monoclinic La3Li3Bi3Sb (Cc) by PBEsol => ΔH_mix relative to La3Li3Bi4 (I-43d) and La3Li3Sb4 (I-43d) 1.611 meV atom⁻¹